Task: estimate the HSE06 result for the tellurium 3d5/2 core state in Cd1 Se1 Te4 Zn4 in Imm2.
Answer: binding energy below the valence band edge 569.05 eV

Q: What does r2SCAN+U give for the O 1s core level of BaNi4O8 in R-3m?
A: The binding energy below the valence band edge is 528.90 eV.

Q: What does HSE06 give for the silicon 2p3/2 core state in O8 Si1 Zr3 in I4̄2m?
A: The binding energy below the valence band edge is 98.52 eV.

Task: estimate the r2SCAN result for the silver 3d core state in delafossite AgInO₂ in R3̄m (reference: silver, in space group 225).
Answer: binding energy below the valence band edge 367.30 eV, core-level shift -1.00 eV, core-level shift in the initial-state approximation -1.94 eV and final-state contribution to the core-level shift 0.94 eV

Task: estimate the r2SCAN result for the strontium 3d core state in Br1 Fe1 O3 Sr2 in P4/nmm (reference: strontium, in space group 225).
Answer: binding energy below the valence band edge 132.12 eV, core-level shift -2.08 eV, core-level shift in the initial-state approximation -3.57 eV and final-state contribution to the core-level shift 1.49 eV

Q: What does HSE06 give for the carbon 1s core state in C1 N4 Si2 in Aea2?
A: The binding energy below the valence band edge is 284.97 eV.

Task: estimate the r2SCAN+U result for the vanadium 2p3/2 core state in VO₂(M1) in P2₁/c.
Answer: binding energy below the valence band edge 515.75 eV

Task: estimate the HSE06 result for the oxygen 1s core state in II-Ni₄Nb₂O₉.
Answer: binding energy below the valence band edge 527.34 eV